When BiBrZn in Cmcm is calculated with HSE06+D3(BJ), the frequency of the lowest Γ-point optical mode (negative values denote imaginary frequencies) is 14.30 1/cm.
We ran GGA-PBEsol on Au2ZnGa2 in P-3m1 (on the lattice of Pt2ZnGa2) and found that its frequency of the lowest Γ-point optical mode (negative values denote imaginary frequencies) is 51.07 1/cm.
We ran r²SCAN on Co<sub>4</sub>NiSc<sub>5</sub> in P4/mmm (+1.6% uniaxial strain along [100]) and found that its frequency of the lowest Γ-point optical mode (negative values denote imaginary frequencies) is 64.45 1/cm.
We ran GGA-PBEsol on orthorhombic Zn4SSeTe2 in Pmm2 and found that its frequency of the lowest Γ-point optical mode (negative values denote imaginary frequencies) is -105.3 1/cm.
When Al<sub>3</sub>AuCaGe<sub>2</sub>La<sub>2</sub> in Amm2 is calculated with GGA-PBEsol, the frequency of the lowest Γ-point optical mode (negative values denote imaginary frequencies) is 66.97 1/cm, the electron-phonon coupling parameter is 0.527 and the electronic mean free path ℓ at 300 K is 3.792 nm.
We ran EAM (force field) on Ag<sub>2</sub>NiW in Pmmm and found that its frequency of the lowest Γ-point optical mode (negative values denote imaginary frequencies) is 36.71 1/cm.
We ran GGA-PBEsol on CdHg4SeTe4 in R3m (+4.5% biaxial strain in the (11-20) plane, other dimensions held) and found that its frequency of the lowest Γ-point optical mode (negative values denote imaginary frequencies) is 17.44 1/cm.
We ran PET-MAD-S 1.6 (machine-learned potential) on SSc<sub>2</sub>Te in P6<sub>3</sub>/mmc and found that its frequency of the lowest Γ-point optical mode (negative values denote imaginary frequencies) is 81.61 1/cm.
We ran r²SCAN on Cl<sub>6</sub>CsIn<sub>2</sub>Rb in Cm and found that its frequency of the lowest Γ-point optical mode (negative values denote imaginary frequencies) is 36.10 1/cm, its average high-frequency dielectric constant is 2.601 and its n<sub>avg</sub> (long-wavelength limit, mean over directions) is 1.613.
When CsFr<sub>3</sub>H<sub>4</sub>Pt<sub>2</sub> in Amm2 (+1.5% biaxial strain in the (100) plane) is calculated with r²SCAN, the frequency of the lowest Γ-point optical mode (negative values denote imaginary frequencies) is 18.50 1/cm.
When hexagonal diamond Si in P63/mmc (+1.5% biaxial strain in the (0001) plane, other dimensions held) is calculated with PET-OMat-S (machine-learned potential), the frequency of the lowest Γ-point optical mode (negative values denote imaginary frequencies) is 109.8 1/cm.
When LaWF6 in Fm-3m (on the lattice of ScWF6) is calculated with GGA-PBEsol, the frequency of the lowest Γ-point optical mode (negative values denote imaginary frequencies) is -193.2 1/cm.